r2SCAN predicts that BaIrInGe (space group P4/nmm, tetragonal) has an absolute value of the nuclear quadrupole coupling constant of iridium of 232 MHz and a highest Ir NQR frequency of 116 MHz.